First-principles data

layer of H atoms adsorbed on the Rh(100) surface, hydrogen coverage 15.5 nm⁻² by BEEF-vdW on rescaled rev-vdW-DF2 geometries (remark: the same calculation in rev-vdW-DF2 missed its lab check on pure metals) → average adsorption energy per hydrogen atom relative to ½ H2(g), exothermic adsorption negative -0.25 eV